Formula; Space group; Method; Largest local d moment surviving at long times in the paramagnet [μB]; Maximum short-time (τ = 0) d-shell moment [μB]; Mass enhancement m*/m
Co3Pt2Ni; P3m1; PBEsol+DMFT; 1.507; 1.867; 2.942